Computed values

trigonal ordered GaP₀.₅Sb₀.₅(112̄0) slab (P3m1), 8.1 Å thick film / DFT (PBEsol) / mean nearest-neighbour (NN) spacing: 2.404 angstrom / film thickness measured between the outermost atomic centers: 7.179 angstrom / shortest interatomic distance d_min: 2.306 angstrom